formula & space group & case & functional & remark & defect–dislocation interaction energy, attraction counted as positive, Fermi energy 0.51 eV above the valence band edge [eV] & defect–dislocation interaction energy, attraction counted as positive, Fermi energy 2.07 eV above the valence band edge [eV] \\
\hline
silicon carbide & P6₃mc, No. 186 & Cr on Si's site at the C core of the basal 90° Shockley partial, 4H polytype, Burgers vector 1/3⟨1-100⟩, line along ⟨11-20⟩, glide plane (0001), core structure: glide set, with the single-period reconstruction, one defect per 12.3 Å of line & r2SCAN & this method missed its lab check in Si & 0.99 & 0.99 \\